DFT results

HSE06 ΔSCF on r2SCAN+rVV10 geometries predicts that a surface Hf atom (bonded to 5 O and F, and to N of the adsorbate; 3.3 Å below the adsorbate-free surface's top heavy atom) beside intact adsorbed Hf(NMe2)4 on amorphous HfO2 with 6.7 F atoms/nm² (0.84 nm⁻² coverage) (remark: its lab check passed, but had no case like this; one small patch, and a learned potential made the glass; the surface is metastable, as it has a lower form; its calibration, in a metal, may not carry over; less sure for a transition metal in a compound) has a Hf 4f7/2 core ionization energy (relative to the vacuum level of the surface with no adsorbate, calibrated using one experimental peak) of 22.32 eV.